First-principles data

formula	space group	case	functional	remark	result
Sr₃Ni₄Cu₄	I4̄2m	point defect Co_{Cu}, 1 in 12	DFT-HSE06	doubtful: it includes the strain energy of another functional's geometry	ΔE_sub 0.3 eV
LaScAgGa	F4̄3m	(110)-oriented surface, 12.6 Å film	r2SCAN+SOC	-	calculated band gap 0.0 eV
ordered Cd₀.₇₅Hg₀.₂₅Se₀.₂₅Te₀.₇₅	Cm	-	DFT-HSE06	-	calculated band gap 0.8 eV
TiCo₂Al₂	R3m	point defect Mn_{Co} (next to 6 Al and 6 Co), 1 in 14	PET-OMat-S (machine-learned potential)	-	ΔE_sub 0.2 eV
ZrMoO₄	I4₁/amd	(110)-oriented surface, 3.5 Å film	DFT-HSE06	-	calculated band gap 2.0 eV
Ti₅Co₃Al₂	P4/mmm	-	PET-OMat-S (machine-learned potential)	-	bulk elastic modulus 131 GPa
Mg₂GaAl₂	P2/m	(001)-oriented surface, 13.8 Å film	DFT-HSE06	-	calculated band gap 0.0 eV
Rb₂Mg₃GeP₄	C222	point defect S_{P}, 1 in 16	DFT-HSE06	-	calculated width of the largest electronic gap close to E_F 0.732 eV; calculated energy gap between occupied and unoccupied states 0.732 eV; total magnetization of the cell 1 μ_B; largest local spin magnetic moment μ_spin 0.197 μ_B
Mo₂N₃	Cm	(010)-oriented surface, 12.8 Å film	optB88-vdW	doubtful	work function 4.5 eV
AlB₂P₂As	I4̄m2	-	DFT-r2SCAN	-	cell parameter a 3.453 Å; unit-cell parameter c 15.22 Å; volumetric mass density 3.394 g cm⁻³; mean nearest-neighbour distance 2.091 Å; minimum interatomic distance 2.035 Å
BaPt₃	R3̄m	-	HSEsol+SOC	-	calculated band gap 0.0 eV
KZrTe₂	R3m	-	MS0	-	density of electronic states g(E) within roughly 0.2 eV on either side of the Fermi level 0.572 states/eV per atom; average Fermi velocity 3.954 10⁵ m/s
AgCuHgSiS₄	I4̄	-	DFT-r2SCAN	-	cell parameter a 5.574 Å; unit-cell parameter c 10.66 Å; volumetric mass density 5.300 g cm⁻³; mean nearest-neighbour distance 2.268 Å; minimum interatomic distance 2.145 Å
zircon scandium vanadate	-	point defect W_{Sc}, 1 in 6	optB86b-vdW	doubtful: the moment doesn't fit the electron count, so bands are partly filled on this k-mesh	total magnetization of the cell 2.823 μ_B; largest local spin magnetic moment μ_spin 0.949 μ_B
Au₈Ag₃Ga₂	Cmmm	neutral point defect Ag_{Au} (9-fold site), 26-atom cell	r2SCAN+SOC	-	density of electronic states g(E) within roughly 0.4 eV on either side of the Fermi level 0.288 states/eV per atom
Pt₆Ag₅	C2/m	-	DFT-PBEsol	-	calculated band gap 0.0 eV
Pd₃AuBi₂Sb₆	R3̄	-	DFT-r2SCAN	-	cell parameter a 9.484 Å; unit-cell parameter c 11.26 Å
MgAg₈In₂	C2/m	-	DFT-r2SCAN	-	volume per atom 18 Å3/atom
Co₃AlSi₅	C2/c	-	PET-OMat-S (machine-learned potential)	-	bulk elastic modulus 140 GPa
Sc5Pt4Sn	P4/mmm	(101) surface, 12.8 Å film	DFT-PBEsol	doubtful	density of electronic states g(E) within roughly 0.2 eV on either side of the Fermi level 0.719 states/eV per atom
Nb₂TiVO₈	Cmmm	(100)-oriented surface, 9.9 Å film	DFT-HSE06	-	density of electronic states g(E) within roughly 0.2 eV on either side of the Fermi level 0.097 states/eV per atom; electron spin polarization in an energy window around E_F 99.76 %; largest local spin magnetic moment μ_spin 2.180 μ_B
YScGe₂	Pmc2₁	-	r2SCAN+D3(BJ)-ATM	-	density of electronic states g(E) within roughly 0.4 eV on either side of the Fermi level 0.459 states/eV per atom
HfZr₂N	Cmc2₁	(100)-oriented surface, 4.8 Å film	MACE-MPA-0 (machine-learned potential)	-	surface energy σ 1.9 J m-2
Ga₅Al₂As₂Sb₅	P1	-	GW (G₀W₀@r2SCAN)	-	calculated width of the largest electronic gap close to E_F 0.982 eV; calculated energy gap between occupied and unoccupied states 0.982 eV
CuAl2-type AgIn₂	-	point defect Hf_{In}, 1 in 16	MS0	-	density of electronic states g(E) within roughly 0.4 eV on either side of the Fermi level 0.409 states/eV per atom
Pd4As	P-421c	(001) surface, 11.3 Å film	HSEsol	-	work function 4.9 eV
Pt₂GaSi	P2₁/m	-	PET-MAD-S 1.6 (machine-learned potential)	-	formation energy -0.8 eV atom⁻¹
Ca₂Pt₃CuAl₄	C222	point defect Ni_{Al} (site 1 of 3), 1 in 12	DFT-r2SCAN	-	ΔE_sub 1.5 eV
elpasolite K₂NaCrF₆	-	(110)-oriented surface, 8.8 Å film	DFT-PBEsol	-	electron affinity (EA) 2.7 eV
ordered Al₀.₅Ga₁.₅SiO₅	Cm	-	DFT-r2SCAN	-	mean separation ⟨d⟩ between aluminum and its 6 closest neighbors 1.956 Å; mean separation ⟨d⟩ between gallium and its 6 closest neighbors 2.013 Å
Cs2PaF7	C2/c	(001) surface, 3.5 Å film	DFT-HSE06	-	surface energy σ 0.1 J m-2
CrMn₂Ni	P4/mmm	(110)-oriented surface, 4.1 Å film	optB88-vdW	doubtful: it includes the strain energy of another functional's geometry	surface energy σ 2.4 J m-2